DFT results

Crystal	Case	Method	Remark	ΔG° at 25 °C [kJ/mol]
aqueous conversion of [Cu(C5H7O2)(OH)]⁻ (T-shaped, singlet, ligand bound by 2 carbonyl O) to [Cu(C5H7O2)(OH)]⁻ (linear, singlet, ligand bound by 1 carbonyl O)	ligand, in any protonation state: acetylacetonate	ωB97M-V/SMD//B3LYP-D4 with no outer waters	not checked against measurements	3.0
the aqueous conversion of [RuF(OH)3(H2O)2]⁻ (octahedral, doublet) to [RuF(OH)3]⁻ (square planar, quartet)	balanced by liquid water	ωB97M-V/SMD//B3LYP-D4 with no outer waters	not checked against measurements	1.6
the aqueous conversion of [Ni(C2H4O7P2)(H2O)4]²⁻ (octahedral, triplet, ligand bound by 2 phosphoryl O, protonated at alcohol O) to [Ni(C2H4O7P2)(H2O)3]²⁻ (square pyramidal, triplet, ligand bound by 2 phosphoryl O, protonated at alcohol O)	balanced by liquid water; ligand, in any protonation state: 1-hydroxyethane-1,1-diphosphonate	r2SCAN-D4/SMD//B3LYP-D4 with no outer waters	not checked against measurements	22.2
the aqueous conversion of [Ag(C2H7NO)(H2O)]⁺ (distorted T-shaped, singlet, ligand bound by 1 alcohol OH and 1 amine N, protonated at coordinated alcohol O) to [Ag(C2H7NO)(H2O)2]⁺ (T-shaped, singlet, ligand bound by 1 amine N, protonated at alcohol O)	balanced by liquid water; ligand, in any protonation state: ethanolamine	LC-ωPBE-D3(BJ)/SMD//B3LYP-D4 with no outer waters	not checked against measurements	11.5
aqueous conversion of [Sc(C3H2O4)(H2O)4]⁺ (octahedral, singlet, ligand bound by 2 carboxyl O) to [Sc(C3H2O4)(H2O)6]⁺ (square antiprismatic, singlet, ligand bound by 2 carboxyl O)	balanced by liquid water; ligand, in any protonation state: malonate	ωB97M-V/SMD//B3LYP-D4 with no outer waters	not checked against measurements	23.5
the aqueous conversion of [Pb(C6H5O7)(H2O)2]⁻ (roughly square pyramidal, singlet, ligand bound by 1 alcohol OH and 2 carboxyl O, protonated at coordinated alcohol O) to [Pb(C6H5O7)]⁻ (trigonal pyramidal, singlet, ligand bound by 1 alcohol OH and 2 carboxyl O, protonated at coordinated alcohol O)	balanced by liquid water; ligand, in any protonation state: citrate	ωB97M-V/SMD//B3LYP-D4 with no outer waters	not checked against measurements	-5.7
aqueous conversion of [Cd(C2H3O2)(H2O)6]⁺ (pentagonal bipyramidal, singlet, ligand bound by 1 carboxyl O) to [Cd(C2H3O2)(H2O)5]⁺ (octahedral, singlet, ligand bound by 1 carboxyl O)	balanced by liquid water; ligand, in any protonation state: acetate	LC-ωPBE-D3(BJ)/SMD//B3LYP-D4 with no outer waters	not checked against measurements	-18.8
aqueous conversion of [Zn(NCS)(H2O)5]⁺ (octahedral, singlet, ligand bound by 1 N) to [Zn(NCS)(H2O)3]⁺ (tetrahedral, singlet, ligand bound by 1 N)	balanced by liquid water; ligand, in any protonation state: thiocyanate	ωB97M-V/SMD//B3LYP-D4 with no outer waters	not checked against measurements	13.6
aqueous conversion of [Ce(SO4)2(OH)(H2O)3]⁻ (distorted dodecahedral, singlet, ligand bound by 4 sulfuryl O) to [Ce(SO4)2(OH)(H2O)4]⁻ (capped square antiprismatic, singlet, ligand bound by 4 sulfuryl O)	balanced by liquid water; ligand, in any protonation state: sulfate	ωB97M-V/SMD//B3LYP-D4 with no outer waters	not checked against measurements	12.9
aqueous conversion of [Mn(C2O4)(H2O)4] (octahedral, sextet, ligand bound by 2 carboxyl O) to [Mn(C2O4)(H2O)5] (pentagonal bipyramidal, sextet, ligand bound by 2 carboxyl O)	balanced by liquid water; ligand, in any protonation state: oxalate	r2SCAN-D4/SMD//B3LYP-D4 with no outer waters	not checked against measurements	17.7
aqueous conversion of [TaO(C2H4NO2)(OH)2(H2O)] (distorted octahedral, singlet, ligand bound by 1 amine N and 1 carboxyl O) to [Ta(C2H5NO2)(OH)5] (octahedral, singlet, ligand bound by 1 carboxyl O, protonated at amine N)	balanced by liquid water; ligand, in any protonation state: glycinate	LC-ωPBE-D3(BJ)/SMD//B3LYP-D4 with no outer waters	not checked against measurements	12.2
aqueous conversion of [Zr(C2H5O2)(OH)3(H2O)] (distorted octahedral, singlet, ligand bound by 1 alcohol O and 1 alcohol OH, protonated at coordinated alcohol O) to [Zr(C2H6O2)(OH)4(H2O)] (octahedral, singlet, ligand bound by 1 alcohol OH, protonated at alcohol O and coordinated alcohol O)	balanced by liquid water; ligand, in any protonation state: ethylene glycol	ωB97M-V/SMD//B3LYP-D4 with no outer waters	not checked against measurements	15.8
aqueous conversion of [Ni(C6H15NO3)(H2O)2]²⁺ (octahedral, triplet, ligand bound by 3 alcohol OH and 1 amine N, protonated at coordinated alcohol O ×3) to [Ni(C6H15NO3)(H2O)4]²⁺ (octahedral, triplet, ligand bound by 1 alcohol OH and 1 amine N, protonated at alcohol O ×2 and coordinated alcohol O)	balanced by liquid water; ligand, in any protonation state: triethanolamine	r2SCAN-D4/SMD//B3LYP-D4 with no outer waters	not checked against measurements	32.3
aqueous-phase transformation of octahedral [InF(OH)(H2O)4]⁺ (S = 0) into trigonal bipyramidal [InF(OH)(H2O)3]⁺ (S = 0)	balanced by liquid water	r2SCAN-D4/SMD//B3LYP-D4 with no outer waters	not checked against measurements	18.4
aqueous conversion of [Ba(H2PO4)(H2O)8]⁺ (tricapped trigonal prismatic, singlet, ligand bound by 1 phosphoryl O, protonated at phosphoryl O ×2) to [Ba(H2PO4)(H2O)8]⁺ (tricapped trigonal prismatic, singlet, ligand bound by 1 phosphoryl OH, protonated at coordinated phosphoryl O and phosphoryl O)	ligand, in any protonation state: phosphate	ωB97M-V/SMD//B3LYP-D4 with no outer waters	not checked against measurements	-1.7
the aqueous conversion of [Fe(C2H8N2)(H2O)4]²⁺ (octahedral, quintet, ligand bound by 2 amine N) to [Fe(C2H8N2)(H2O)3]²⁺ (trigonal bipyramidal, quintet, ligand bound by 2 amine N)	balanced by liquid water; ligand, in any protonation state: ethylenediamine	ωB97M-V/SMD//B3LYP-D4 with no outer waters	not checked against measurements	16.1
aqueous conversion of [Cu(H2NSO3)(H2O)5]⁺ (octahedral, doublet, ligand bound by 1 amide N) to [Cu(H2NSO3)(H2O)4]⁺ (square pyramidal, doublet, ligand bound by 1 amide N)	balanced by liquid water; ligand, in any protonation state: sulfamate	PBE0-D3(BJ)/SMD//B3LYP-D4 with no outer waters	not checked against measurements	2.8
aqueous conversion of [Zr(C2H3O2)(OH)3(H2O)2] (octahedral, singlet, ligand bound by 1 carboxyl O) to [Zr(C2H3O2)(OH)3(H2O)2] (pentagonal bipyramidal, singlet, ligand bound by 2 carboxyl O)	ligand, in any protonation state: acetate	ωB97M-V/SMD//B3LYP-D4 with 12 explicit outer waters and a learned potential's vibrations	not checked against measurements; unsure by about 10 kJ/mol	14.0
aqueous conversion of [Hf(SO4)2(H2O)4] (dodecahedral, singlet, ligand bound by 4 sulfuryl O) to [Hf(SO4)2(H2O)5] (square antiprismatic, singlet, ligand bound by 3 sulfuryl O)	balanced by liquid water; ligand, in any protonation state: sulfate	ωB97M-V/SMD//B3LYP-D4 with no outer waters	not checked against measurements	15.2
aqueous conversion of [Ce(C6H4O2)(OH)(H2O)4] (distorted pentagonal bipyramidal, doublet, ligand bound by 2 phenolic O) to [Ce(C6H4O2)(OH)(H2O)3] (trigonal prismatic, doublet, ligand bound by 2 phenolic O)	balanced by liquid water; ligand, in any protonation state: catecholate	PBE0-D3(BJ)/SMD//B3LYP-D4 with no outer waters	not checked against measurements	-7.1
aqueous conversion of [VOF(H2O)4]⁺ (distorted octahedral, doublet) to [VOF(H2O)3]⁺ (square pyramidal, doublet)	balanced by liquid water	r2SCAN-D4/SMD//B3LYP-D4 with no outer waters	not checked against measurements	10.3
aqueous conversion of [MoCl2(OH)3(H2O)]⁻ (distorted octahedral, triplet) to [MoOCl2(OH)(H2O)]⁻ (trigonal bipyramidal, singlet)	balanced by liquid water	ωB97M-V/SMD//B3LYP-D4 with no outer waters	not checked against measurements	18.3
aqueous conversion of [Pb(NH3)3(H2O)2]²⁺ (roughly square pyramidal, singlet) to [Pb(NH3)3(H2O)]²⁺ (seesaw, singlet)	balanced by liquid water	r2SCAN-D4/SMD//B3LYP-D4 with no outer waters	not checked against measurements	-4.2
aqueous conversion of [Ti(C3H4O3)(OH)2(H2O)2] (distorted octahedral, singlet, ligand bound by 1 alcohol O and 1 carboxyl O) to [Ti(C3H4O3)(OH)2(H2O)] (trigonal bipyramidal, singlet, ligand bound by 1 alcohol O and 1 carboxyl O)	balanced by liquid water; ligand, in any protonation state: L-lactate	r2SCAN-D4/SMD//B3LYP-D4 with no outer waters	not checked against measurements	8.6
aqueous conversion of [NiCl3(H2O)3]⁻ (octahedral, triplet) to [NiCl3(H2O)2]⁻ (square pyramidal, triplet)	balanced by liquid water	ωB97M-V/SMD//B3LYP-D4 with no outer waters	not checked against measurements	6.4
aqueous conversion of [Cd(H2O2)(OH)2(H2O)2] (distorted square pyramidal, singlet, ligand bound by 1 OH, protonated at O and coordinated O) to [Cd(HO2)(OH)(H2O)2] (tetrahedral, singlet, ligand bound by 1 O, protonated at O)	balanced by liquid water; ligand, in any protonation state: peroxide	r2SCAN-D4/SMD//B3LYP-D4 with no outer waters	not checked against measurements	5.4
aqueous conversion of [In(C2H8N2)(OH)(H2O)3]²⁺ (octahedral, singlet, ligand bound by 2 amine N) to [In(C2H8N2)(OH)(H2O)2]²⁺ (trigonal bipyramidal, singlet, ligand bound by 2 amine N)	balanced by liquid water; ligand, in any protonation state: ethylenediamine	ωB97M-V/SMD//B3LYP-D4 with no outer waters	not checked against measurements	20.8
the aqueous conversion of [Ga(NH3)2(OH)(H2O)3]²⁺ (octahedral, singlet) to [Ga(NH3)2(OH)(H2O)2]²⁺ (trigonal bipyramidal, singlet)	balanced by liquid water	r2SCAN-D4/SMD//B3LYP-D4 with no outer waters	not checked against measurements	5.1
aqueous conversion of [Zn(C3H4N2)(H2O)5]²⁺ (octahedral, singlet, ligand bound by 1 ring N, protonated at ring N) to [Zn(C3H4N2)(H2O)4]²⁺ (trigonal bipyramidal, singlet, ligand bound by 1 ring N, protonated at ring N)	balanced by liquid water; ligand, in any protonation state: pyrazole	PBE0-D3(BJ)/SMD//B3LYP-D4 with no outer waters	not checked against measurements	7.4
aqueous conversion of [Ni(C6H12NO4)(H2O)2]⁺ (octahedral, triplet, ligand bound by 2 alcohol OH, 1 amine N and 1 carboxyl O, protonated at coordinated alcohol O ×2) to [Ni(C6H12NO4)(H2O)3]⁺ (octahedral, triplet, ligand bound by 1 alcohol OH, 1 amine N and 1 carboxyl O, protonated at alcohol O and coordinated alcohol O)	balanced by liquid water; ligand, in any protonation state: bicinate	ωB97M-V/SMD//B3LYP-D4 with 12 explicit outer waters and a learned potential's vibrations	not checked against measurements; unsure by about 10 kJ/mol	7.0
aqueous conversion of [Ni(C2H7O7P2)(H2O)5]⁺ (octahedral, triplet, ligand bound by 1 phosphoryl O, protonated at alcohol O and phosphoryl O ×3) to [Ni(C2H7O7P2)(H2O)4]⁺ (octahedral, triplet, ligand bound by 2 phosphoryl O, protonated at alcohol O and phosphoryl O ×3)	balanced by liquid water; ligand, in any protonation state: 1-hydroxyethane-1,1-diphosphonate	ωB97M-V/SMD//B3LYP-D4 with 12 explicit outer waters and a learned potential's vibrations	not checked against measurements; unsure by about 10 kJ/mol	11.0
the aqueous conversion of [Ni(NO3)(OH)(H2O)4] (octahedral, triplet, ligand bound by 1 O) to [Ni(NO3)(OH)(H2O)3] (square pyramidal, triplet, ligand bound by 1 O)	balanced by liquid water; ligand, in any protonation state: nitrate	r2SCAN-D4/SMD//B3LYP-D4 with no outer waters	not checked against measurements	14.2